Calculated properties

amorphous InGaZnO4 (cooled at 270 K/ps), O atom (bonded to 1 In, 1 Ga and 1 Zn at 2.01 to 2.12 Å), defect-free, quenched sample 3 | r2SCAN meta-GGA (remark: such values missed their lab check; a learned potential made the glass) | ¹⁷O C_Q: 3.10 MHz | asymmetry parameter η of the electric field gradient tensor: 0.15